Calculated properties

transition-state theory on rev-vdW-DF2//r²SCAN+rVV10 run on a-Al2O3 with an OH site density of 7.2 sites/nm², reaction [C6H6N]* + Mo(cht)(CO)3 → [C6H6N]Mo(cht)(CO)2* + CO (Mo(cht)(CO)3 = tricarbonyl(cycloheptatriene)molybdenum) at a full inhibitor layer of aniline (bound by aniline + OH* → C6H6N* + H2O; 4.5 per nm²), less one molecule per cell,, 10 Pa gas pressure, 1.11 nm² cell (remark: not checked against measurements; a spectator ligand has slipped on or left its metal; from a constrained structure, not a true saddle; one patch of a glass that a learned potential made; the slab has a lower form; with estimated vibrations) finished: Arrhenius activation energy of the reaction from the adsorbed state (250 °C) = 2.39 eV, log10 of the rate constant of the reaction from the adsorbed state in s⁻¹ (250 °C) = -11.2, log10 of the reaction probability per collision (250 °C) = -24.3
RPBE ΔSCF on r²SCAN+rVV10 geometries run on bare TiN(100) surface, surface Ti atom (bonded to 5 N, and to Sn of the adsorbate; 0.1 Å below the adsorbate-free surface's top heavy atom) beside reacted Sn(NMe2)4 (split into C6H18N3Sn (on Ti) and C2H6N (on Ti)), adsorption density 0.86 nm⁻² (remark: its lab check passed, but had no case like this; other products may be lower) finished: core-level Ti 2p3/2 binding-energy shift (relative to the substrate's own line) = -0.06 eV
harmonic transition-state theory on RPBE//rev-vdW-DF2 run on reaction Ir(cyclo[CH2CH2CHCHCH2CHCHCH])(EtCp)* → Ir(EtCp)* + cyclo[CH2CH2CHCHCH2CHCHCH]* on Al/Ir-terminated IrAl(110) finished: log10 of the forward rate constant in s⁻¹ (200 °C) = 8.0, log10 of the forward rate constant in s⁻¹ (300 °C) = 8.9, log10 of the forward rate constant in s⁻¹ (400 °C) = 9.6, log10 of the backward rate constant in s⁻¹ (300 °C, per site at unit coverages) = 0.4
HSE06 run on HfO2 (Pca21), C on O's site, in its lowest form at each charge (remark: the supercell may bias an open shell's anisotropy; not checked against measurements) finished: transition level above the valence band top at a hydrostatic volume change of -1.5% (+1/-1) = 3.088 eV, transition level above the valence band top at -1% strain under uniaxial stress along [100] (+1/-1) = 3.026 eV, transition level above the valence band top at +1% strain under uniaxial stress along [100] (+1/-1) = 3.122 eV